DFT results

According to transition-state theory on HSE06-D3(BJ)//r2SCAN+rVV10, the reaction O-[C4H12NSi]* + TiCl4 → O-TiCl3* + [C4H12NSi]Cl at a full inhibitor layer of bis(dimethylamino)dimethylsilane (bound by SiMe2(NMe2)2 + H* → SiC4H12N* + C2H7N; 2.1 per nm²), less one molecule per cell, on amorphous SiO2 with 4.1 OH per nm² (1.45 nm² cell, gas at 10 Pa) (remark: not checked against measurements; one patch of a glass that a learned potential made; the reference layer relaxed to a lower form; the slab has a lower form; with estimated vibrations) has a base-10 logarithm of the unimolecular rate constant from the adsorbed state in s⁻¹ at 250 °C of -5.1.
At the transition-state theory on rev-vdW-DF2//r2SCAN+rVV10 level, the reaction [CH2O]* + Mo(NtBu)2(NMe2)2 → NMe2* + [CH2O]Mo(NtBu)2(NMe2)* (Mo(NtBu)2(NMe2)2 = bis(tert-butylimido)bis(dimethylamido)molybdenum) at a full inhibitor layer of trimethoxy(propyl)silane (bound by Si(nPr)(OMe)3 → SiC5H13O2* + CH2O* + ½ H2; 2.0 per nm²), less one molecule per cell, on W (110), bare (at a gas pressure of 10 Pa, in a 1.48 nm² simulation cell) (remark: not checked against measurements; an unconfirmed saddle; the reference layer relaxed to a lower form; with estimated vibrations) shows a base-10 logarithm of the unimolecular rate constant from the adsorbed state in s⁻¹ at 250 °C of 2.3.
According to transition-state theory on HSE06-D3(BJ)//r2SCAN+rVV10, the reaction MoOF3* + H2 → MoHF3(OH)* on β-Si3N4(0001) with 6.0 OH and 6.0 NH per nm², carrying the product of O-H* + MoOF4 → O-MoOF3* + HF (1.50 nm² cell, gas at 10 Pa) (remark: not checked against measurements; the precursor's own reaction is doubtful; the slab has a lower form; with estimated vibrations) has a base-10 logarithm of the unimolecular rate constant from the adsorbed state in s⁻¹ at 250 °C of -11.7.
At the transition-state theory on optB88-vdW//r2SCAN+rVV10 level, the reaction Mo(CO)6 → Mo(CO)5* + CO at a full inhibitor layer of hexanethiol (bound by HexSH + OH* → C6H13S* + H2O; 4.5 per nm²), less one molecule per cell, on a-Al2O3 with a surface OH coverage of 7.2 per nm² (at a gas pressure of 10 Pa, in a 1.11 nm² simulation cell) (remark: not checked against measurements; from a constrained structure, not a true saddle; one patch of a glass that a learned potential made; the slab has a lower form; with estimated vibrations) shows a base-10 logarithm of the unimolecular rate constant from the adsorbed state in s⁻¹ at 250 °C of -14.3.
At the transition-state theory on optB88-vdW//r2SCAN+rVV10 level, the reaction [C4H7O]* + Ru(chd)(CO)3 → [C4H7O]Ru(chd)(CO)2* + CO (Ru(chd)(CO)3 = tricarbonyl(1,3-cyclohexadiene)ruthenium) at a full inhibitor layer of butanal (bound by butanal → C4H7O* + ½ H2; 3.8 per nm²), less one molecule per cell, on Ru (0001), bare (at a gas pressure of 10 Pa, in a 1.57 nm² simulation cell) (remark: not checked against measurements; from a constrained structure, not a true saddle; the top may be a constrained point on the way into the layer; with estimated vibrations) shows a base-10 logarithm of the unimolecular rate constant from the adsorbed state in s⁻¹ at 250 °C of 5.2.
According to transition-state theory on ωB97M-V//r2SCAN+rVV10, the reaction C6H11* + H2 → C6H12 + H* at a full inhibitor layer of 3-hexyne (bound by hexyne + H* → C6H11*; 2.5 per nm²) on amorphous HfO2 with 6.7 OH per nm² (1.19 nm² cell, gas at 10 Pa) (remark: r2SCAN+rVV10 missed its lab check on layers' densities and losses; a higher saddle may lie on the way; one patch of a glass that a learned potential made; with estimated vibrations) has a base-10 logarithm of the unimolecular rate constant from the adsorbed state in s⁻¹ at 250 °C of -19.5.